RPBE on r2SCAN+rVV10 geometries gives a shorted thin-film capacitor of wurtzite-structured Al$_{0.67}$Sc$_{0.33}$N(0001) with Ti-terminated TiN(111) as top and bottom electrodes (8 cation planes thick, ordered alloy with zigzag chains of the rarer cation, rock-salt TiN strained to fit the film, single domain, with Mg in place of all the outermost cations at its top interface) (remark: not checked against measurements; the electrode is strained by up to 5.6%; an interface reacted) an interface-averaged electron Schottky barrier in the up-polarized state minus that in the down-polarized state of -0.75 eV and a [E(P↑) − E(P↓)]/A of 0.55 J/m².

LDA on r2SCAN+rVV10 geometries gives a wurtzite-phase Al$_{0.67}$Sc$_{0.33}$N(0001) layer between two platinum (111) contacts held at the same potential (8 cation planes thick, ordered alloy with zigzag chains of the rarer cation, fcc Pt strained to fit the film, abrupt single-domain model, with Hf in place of all the outermost cations at its top interface) (remark: not checked against measurements) an interface-averaged electron Schottky barrier in the up-polarized state minus that in the down-polarized state of -0.83 eV and a [E(P↑) − E(P↓)]/A of -1.07 J/m².